trigonal InGa$_{2}$N$_{2}$As [P3m1]; HSE06 hybrid DFT; B$_{0}$ 115 GPa
hexagonal TaTi$_{2}$C$_{3}$ [P$\bar{6}$m2]; r2SCAN meta-GGA; atomic volume 11.0 Å³ per atom